First-principles data

ZnLa2BaO5 [I4/mcm, no. 140] by r²SCAN → heat of formation -3.07 eV atom⁻¹
MoTiMgO6 [P3, no. 143] by r2SCANh → heat of formation -2.69 eV atom⁻¹
Co2BeO4 [Imma, no. 74] by r²SCAN → heat of formation -1.74 eV atom⁻¹
Au3Hf2 [I4/mmm, no. 139] by r2SCAN+rVV10 → heat of formation -0.55 eV atom⁻¹
HfScSiAs [R3m, no. 160] by r²SCAN → heat of formation -1.01 eV atom⁻¹
AlOs4TaTiSi [P4/mmm, no. 123] by HSE06 → heat of formation -0.79 eV atom⁻¹
Sn4Ru3Sb3 [Im-3m, no. 229] by r²SCAN → heat of formation -0.20 eV atom⁻¹
CsRb5BaSi8O20 [P1] by r²SCAN → heat of formation -2.79 eV atom⁻¹
BeCu3Te4 [I-42m, no. 121] by r2SCAN+rVV10 → heat of formation -0.12 eV atom⁻¹
BaSrO2 [R-3m] by r²SCAN → heat of formation -2.85 eV atom⁻¹
InLi3P2 [P42/nmc, no. 137] by HSE06 → heat of formation -0.68 eV atom⁻¹
WRe2 [P63/mmc] by optB86b-vdW → heat of formation 0.17 eV atom⁻¹
Ba4K3Sb3O [Cmcm, no. 63] by r²SCAN → heat of formation -1.19 eV atom⁻¹
lambda-neodymium orthoborate by r²SCAN → heat of formation -3.30 eV atom⁻¹
W3V2O14 [P21/c, no. 14] by r2SCAN+U → heat of formation -2.21 eV atom⁻¹
TaHfBaKO6 [P4/nmm, no. 129] by r²SCAN → heat of formation -3.27 eV atom⁻¹